formula & space group & lab value & method & remark & result \\
\hline
Y$_2$AuSi$_3$ & Fmmm & - & r2SCAN & - & electronic density of states N(E$_F$) with SO coupling 0.31 per eV per atom \\
KHg2SnBr8 & P-1 & - & r2SCAN+rVV10 & - & ΔE$_{hull}$ 87 meV atom⁻¹; atomization energy per atom 2.28 eV atom⁻¹; density 5.02 g/cm³; ΔE$_f$ with SOC -0.794 eV atom⁻¹ \\
NiSc2NpO8 & C2/m & - & r2SCAN+U & - & magnitude of the spin contribution to the nickel magnetic moment in the presence of SOC 1.02 μ_B; net μ$_{spin}$ (SOC) 1.00 μB per formula unit \\
Ca$_3$Cu$_2$Zn$_4$ & C2/m & - & r2SCAN & - & D(E$_F$) 0.55 per eV per atom \\
Rb$_3$Mn$_2$Cl$_7$ & I4/mmm & ordered moment 4.2 μB (Sr3Ti2O7 type, for Mn, along c, grown from the melt, neutron diffraction) & r2SCAN+U+rVV10 & - & maximum sphere-projected spin moment 4.44 μ_B \\
RhAsS & Pca2$_1$ & - & r2SCAN & - & ΔE(VB1–VB2) 0.00 eV \\
C10H10Br2O6 & Cc & - & r2SCAN+rVV10 & - & volume per atom 11 A^3/atom \\
MgGaAlS$_4$ & I-4 & - & r2SCAN & - & electron effective mass m$_n$* (density of states) 0.35 m_e; effective density of states in the conduction band at 300 K 5.2e+18 cm⁻³; energy of the next conduction band above the lowest one 0.22 eV; hole eff. mass 3.5 m_e; hole DOS effective mass 11 m_e; effective density of states in the valence band at 300 K 9.6e+20 cm⁻³ \\
CoTa2F12 & P-1 & - & r2SCAN+U+rVV10 & - & Bader volume averaged over Co sites 9.1 Å^3; Bader volume averaged over Ta sites 8.7 Å^3; Bader volume averaged over F sites 14.2 Å^3 \\
YCu & Cmcm & - & r2SCAN & - & bulk resistivity times mean free path along the axis where the product is largest 18.7 ×10⁻¹⁶ Ω m² \\
CuAg$_8$ & P-31m & - & r2SCAN & - & spectral reflectance R(λ) at 450 nm 77 %; spectral reflectance R(λ) at 550 nm 91 %; spectral reflectance R(λ) at 633 nm 97 %; spectral reflectance R(λ) at 650 nm 97 % \\
ordered NiGa$_{0.5}$Al$_{1.5}$ & P-4m2 & - & r2SCAN & - & bare conduction-electron plasma energy E$_p$ 7.83 eV; minimum unscreened ħω_p over polarizations 7.51 eV; lowest bulk plasmon energy 16.51 eV; −ε$_1$/ε$_2$ at 633 nm 1.2; total solar absorptance of an opaque surface 26 %; T$_{lum}$ (film thickness 10 nm) 48 % \\
2H-VTe$_2$ & P6$_3$/mmc & - & r2SCAN+rVV10 & - & spectral extent of optical hyperbolicity 0.00 eV; average interband ε₂ between 800 and 2500 nm 13 \\
TiVW$_2$ & Immm & - & r2SCAN & - & real part of the dielectric constant at a wavelength of 633 nm -0.31; optical dielectric constant (imaginary part, 633 nm) 22 \\
Na$_3$Bi$_2$ScO$_6$ & C2/m & - & r2SCAN shifted to the HSE06 gap & - & calculated offset of the absorption onset above the band gap 0.78 eV; E$_{onset}$ (direct absorption, α = 10/μm) 3.70 eV; direct-transition absorption coefficient α(589 nm) 0.00 per μm; photovoltaic efficiency limit of a 0.5 μm film from direct optical transitions 1.4 % \\
K2WBr4Cl2 & C2/m, #12 & - & r2SCAN+U+rVV10 & - & shortest W–Cl bond length 2.37 angstrom; shortest W–Br bond length 2.56 angstrom; shortest K–Cl bond length 3.20 angstrom \\
VCrRh$_6$ & P4/mmm & - & r2SCAN & - & maximum sphere-projected spin moment 2.78 μ_B \\
Ti3Cu4Ga4 & Immm & - & r2SCAN & metallic, and in good metals electrons carry most of the heat & bulk modulus divided by modulus of rigidity 1.71; longitudinal sound velocity 5.74 km s⁻¹; speed of sound (transverse waves) 3.29 km s⁻¹; mean acoustic wave velocity 3.65 km s⁻¹; characteristic Debye temperature Θ 449 K; minimum phonon thermal conductivity 1.2 W/(m K) \\
Li$_4$SnSb$_2$ & R-3m & - & r2SCAN & - & occupation n_5s per Sn atom 1.9; occupied Sn 5s band center relative to the valence band maximum -6.27 eV; occupation n_5p per Sn atom 2.4; occupation n_5s per Sb atom 1.7; occupied Sb 5s band center relative to the valence band maximum -8.89 eV; occupation n_5p per Sb atom 4.3 \\
Na2LaReN4 & Pmn21 & - & r2SCAN & - & electron effective mass m$_n$* (density of states) 7.7 m_e; effective density of states in the conduction band at 300 K 5.3e+20 cm⁻³; energy of the next conduction band above the lowest one 0.00 eV; hole eff. mass 3.3 m_e; hole DOS effective mass 6.2 m_e; effective density of states in the valence band at 300 K 3.8e+20 cm⁻³ \\
RbLi2CeBr6 & R-3 & - & r2SCAN+U & - & electron effective mass m$_n$* (density of states) 28 m_e; effective density of states in the conduction band at 300 K 3.6e+21 cm⁻³; CB1–CB2 separation within the CBM spin channel 0.00 eV; absolute energy difference between the majority- and minority-spin conduction band edges 0.85 eV; hole DOS effective mass 22 m_e; effective density of states in the valence band at 300 K 2.7e+21 cm⁻³ \\
LaCeSi$_3$ & Cmcm & - & r2SCAN & - & Bader volume averaged over La sites 22.6 Å^3; Bader volume averaged over Ce sites 23.3 Å^3; Bader volume averaged over Si sites 22.4 Å^3 \\
CrTa$_2$F$_{12}$ & P-1 & - & r2SCAN+U+rVV10 & - & shear modulus of elasticity 13.0 GPa; Young's modulus 32.6 GPa; Poisson's ratio ν 0.26; density 5.24 g/cm³; bulk modulus (K) 21.6 GPa; A$_U$ 1.5 \\
NbAu$_3$Zn$_2$ & P4/mmm & - & r2SCAN & - & spectral extent of optical hyperbolicity 0.00 eV; average interband ε₂ between 800 and 2500 nm 43 \\
C$_{14}$H$_{10}$N$_2$O$_6$V & P-1 & - & r2SCAN+rVV10 & - & hole effective mass at 8° from [01−1] 27 m_e; m$_h$* (8° from a*) 45 m_e \\
Li2Cd3(SeO3)4 & P-1 & - & r2SCAN & - & formation energy per atom -1.3 eV atom⁻¹ \\
ScZrIrPd & F-43m & - & r2SCAN & - & Bader volume averaged over Sc sites 10.2 Å^3; Bader volume averaged over Zr sites 13.4 Å^3; Bader volume averaged over Ir sites 26.4 Å^3; Bader volume averaged over Pd sites 20.9 Å^3 \\
Nb$_3$Te$_2$ & P2$_1$/m & - & r2SCAN & - & occupation n_4d per Nb atom 4.4; normalized first moment of the occupied Nb 4d projected density of states about E$_F$ -2.41 eV; occupation n_5s per Te atom 1.7; normalized first moment of the occupied Te 5s projected density of states about E$_F$ -12.66 eV; occupation n_5p per Te atom 4.1; normalized first moment of the occupied Te 5p projected density of states about E$_F$ -4.49 eV \\
BaRhGe$_3$ & I4mm & - & r2SCAN & - & Bader volume averaged over Ba sites 24.1 Å^3; Bader volume averaged over Rh sites 21.2 Å^3; Bader volume averaged over Ge sites 20.3 Å^3 \\
GdInI$_6$ & C2 & - & r2SCAN+rVV10 & - & Gd-site V$_{zz}$ 0.87 ×10²¹ V/m²; asymmetry parameter η of the Gd EFG tensor 0.48; abs(C$_Q$) for Gd 26.7 MHz; highest Gd NQR frequency 13.9 MHz; In-site V$_{zz}$ -1.20 ×10²¹ V/m²; asymmetry parameter η of the In EFG tensor 0.48 \\
SmCuPb & P6$_3$mc & - & r2SCAN & - & Bader volume averaged over Sm sites 20.0 Å^3; Bader volume averaged over Cu sites 18.8 Å^3; Bader volume averaged over Pb sites 31.1 Å^3 \\
CaCuN & P4/mmm & - & r2SCAN & - & real part of the dielectric constant at a wavelength of 633 nm 5.6; optical dielectric constant (imaginary part, 633 nm) 4.8 \\